DFT (PBEsol) gives ordered Ge$_{2.5}$Si$_{0.5}$C$_2$ (Imm2) a cell volume per atom of 14 A^3/atom.
AM05 gives CaMgZn2Al2 (P-3m1) a theoretical bandgap energy of 0.0 eV.
GFN1-xTB (tight binding) predicts that Pb4SSe2Te (P2/m) has a cell volume per atom of 26 A^3/atom.
PET-MAD-S 1.6 (machine-learned potential) predicts that Pb$_3$MgS$_4$ (Pmn2$_1$) has a modulus of rigidity (Hill average) of 21.36 GPa, an E$_{Hill}$ of 55.84 GPa, a Poisson's ratio from the Hill-averaged bulk and shear moduli of 0.307, an isotropic aggregate V$_P$ of 3.470 km/s, a shear sound speed (polycrystalline) of 1.830 km/s and an elastic Debye temperature θ$_D$ of 207.8 K.